Calculations on F at the O position (FO) (site 2 of 2) in GeMg2O6Ti [R3, no. 146] (site fraction 1/24) with PW91 yield a total spin moment ms of the cell of 0.999 Bohr magnetons and a max. atomic spin moment ms of 0.452 Bohr magnetons. With DFT-LDA, we obtain for a neutral Cl-site vacancy (VCl) in ClPZr [P3m1, no. 156] (27-atom simulation cell, +2.4% equibiaxial strain parallel to (0001)) (remark: doubtful) a total spin moment ms of the cell of 0.000 Bohr magnetons and a max. atomic spin moment ms of 0.000 Bohr magnetons. With GGA-PBE, we obtain for a neutral Zn-site vacancy (VZn) in lithium zinc niobate [P4_122, no. 91] (28-atom supercell) a total spin moment ms of the cell of 1.999 Bohr magnetons and a max. atomic spin moment ms of 0.295 Bohr magnetons. Calculations on Ni at the Fe position (NiFe) in AlFe2Mn [Immm, no. 71] (in-plane biaxial strain of +0.75%, (100) orientation (pseudocubic {110}), 1-in-16 substitution) with GGA-PBEsol (remark: doubtful: the moment doesn't fit the electron count, so bands are partly filled on this k-mesh) yield a total spin moment ms of the cell of 1.041 Bohr magnetons and a max. atomic spin moment ms of 2.266 Bohr magnetons.